Calculated properties

Sc2RhGa3 (P6_3/mmc), (10-10)-oriented surface, 13.6 Å film by r²SCAN → mean nearest-neighbour (NN) spacing 2.695 Å, z_max − z_min of the slab's atomic positions 12.46 Å, shortest interatomic distance 2.544 Å
CaTl2Br4 (C2/m), (100) surface, 6.1 Å film by HSE06 → mean nearest-neighbour (NN) spacing 2.962 Å, z_max − z_min of the slab's atomic positions 3.849 Å, shortest interatomic distance 2.896 Å